compound	symmetry	case	theory	remark	result
ordered YCu2Sn0.5Ge1.5	C222	Pt incorporated on the Cu sublattice (PtCu) (site 3 of 3), 1 in every 12 substituted	DFT-LDA	-	density of states within about 0.4 eV of the Fermi level 0.325 states/eV per atom
Mo3S3Se5V	P3m1	Al incorporated on the Mo sublattice (Al_Mo) (site 1 of 3), 1 in every 9 substituted	r²SCAN	-	density of states within about 0.4 eV of the Fermi level 0.264 states/eV per atom; spin polarisation near the Fermi level -9.70 %; net spin moment of the cell 5.577 μB; largest spin moment on one atom 1.082 μB
ScMn2Al4	I4/mmm	-	r²SCAN	doubtful	volume 15.6 Å³ per atom
Y5Ir4In intermetallic	P4/mmm	(110)-oriented surface, thickness t = 9.4 Å	r²SCAN+SOC	-	work function 3.59 eV